Simulation summary

compound; space group; system; method; remark; E_f [eV/atom]
V2PtS6; C2/m; freestanding sheet, 1 layer; DFT (LDA); doubtful: it includes the strain energy of another functional's geometry; -0.79
SnZnRh; F-43m; -; DFT (LDA); doubtful: it includes the strain energy of another functional's geometry; -0.30
Li3Ba2NbN4; C2/c; -; DFT-PBEsol; -; -0.94
RhCuF6; P-31c; -; DFT-r2SCAN; -; -1.78
CuHf6As2; P-62m; -; DFT-PBEsol; -; -0.62
SrWGaO5; C2/c; -; DFT-PBEsol; -; -2.35
ZnAu3; P-6m2; -; DFT-HSE06; doubtful: it includes the strain energy of another functional's geometry; -0.10
PdBaGeSi2; I4mm; -; DFT-HSE06; doubtful: it includes the strain energy of another functional's geometry; -0.55
AuPd3Mg4; R-3m; -; r²SCAN+D3(BJ)-ATM; -; -0.70
Ag4SiGeS6; P21; -; DFT-PBEsol; -; -0.30
InCu2BaSeS3; Cm; -; N12; -; -0.67
Sc6O5; C2/m; -; DFT-PBEsol; -; -2.80
Mg4SiGeO8; P3m1; -; r²SCAN+D3(BJ); -; -2.84
Al3CuPt; P3m1; -; PET-OMAD-S (machine-learned potential); -; -0.59
Hg6AsP3Cl4; P1; -; PET-OMat-S (machine-learned potential); doubtful: it includes the strain energy of another functional's geometry; -0.34
CoAlMoTi3; Amm2; -; optPBE-vdW; doubtful: it includes the strain energy of another functional's geometry; -0.31
Al2Ga2ZnMgO8; Imm2; -; BLYP; doubtful: it includes the strain energy of another functional's geometry; -2.42
SnFe3; Fm-3m; -; DFT (LDA); -; 0.11
Al3PdSr; I4mm; -; DFT-PBEsol; -; -0.53
NaK3OBr2; I4mm; -; DFT-PBEsol; -; -1.49
CaLa2YIn8; R3m; -; DFT-r2SCAN; -; -0.54
ZrTa2WC4; C2/m; -; TPSS; doubtful: it includes the strain energy of another functional's geometry; -0.59
B7N4P3; Cm; -; DFT-r2SCAN; doubtful: it includes the strain energy of another functional's geometry; -0.44
Nb2S3; C2/m; -; MACE-MPA-0 (machine-learned potential); -; -1.05